Calculated properties

| Formula | Space group | System | measured | Theory | Remark | Result |
|---|---|---|---|---|---|---|
| rhombohedral ordered Ge1.5Si1.5N4 | R-3m | - | - | DFT-LDA | - | calculated E_gap 1.49 eV |
| tetragonal magnesium manganese nitride (MgMnN2) | I-42d | (110) slab, thickness t = 9.6 Å | - | RPBE | doubtful | WF 3.55 eV |
| tetragonal ordered CdSe0.5S0.5 | P-4m2 | - | - | r²SCAN | - | bulk modulus B 57 GPa |
| tetragonal Na-Bi compound NaBi | P4/mmm | neutral Bi self-interstitial, 32 atoms per supercell | - | DFT-LDA | - | density of states within about 0.4 eV of the Fermi energy 0.380 states/eV per atom |
| rutile tungsten dioxide | P42/mnm | (001) slab, thickness t = 6.7 Å | WO2 (P21/c): work function 4.95 eV | DFT-LDA | - | WF 4.46 eV |
| triclinic ordered ZnS0.6Te0.2Se0.2 | P1 | - | - | Stillinger-Weber (force field) | - | ΔH_mix relative to Zn5S3Se2 (C2) and Zn5S3Te2 (C2) 5.234 meV/atom |
| orthorhombic ordered Hf0.5Ti1.5N | Amm2 | - | - | PET-MAD-S 1.6 (machine-learned potential) | - | wavenumber of the lowest-lying optical phonon at the Brillouin zone centre (negative if imaginary) 41.24 cm⁻¹ |
| rhombohedral antimony telluride | R-3m | 2D sheet, 3 ML | - | HSE03 | - | calculated E_g (direct) 0.377 eV |
| monoclinic ordered HfS1.5Se0.5 | Cm | 2D sheet, 2 ML | - | r²SCAN+rVV10 | - | electron affinity 5.16 eV |
| AlN | Fm-3m | O substituting for N, 1 in 16 | - | SevenNet-l3i5 (machine-learned potential) | - | energy of substitution -0.88 eV |
| trigonal gallium aluminum antimonide (Ga2AlSb3) | P3m1 | (11-20) slab, thickness t = 6.5 Å | - | GGA-PBE | - | WF 4.66 eV |
| monoclinic ordered Mg0.5Zn0.5Cl2 | C2/m | - | - | PBE+D3(BJ) | - | atomic volume 21.8 Å³ per atom |